When LaLuSe3 (Pnma) is calculated with r²SCAN, the E_f is -2.23 eV atom⁻¹.

We ran r²SCAN+rVV10 on orthorhombic CsPS3SeSr (Pnma) and found that its E_f is -1.36 eV atom⁻¹.

We ran r²SCAN+rVV10 on trigonal Bi2HgPb2Te5 (P-3m1) and found that its E_f is -0.30 eV atom⁻¹.

When orthorhombic CuHfS5Ta (Cmc21) is calculated with r²SCAN+rVV10, the E_f is -1.20 eV atom⁻¹.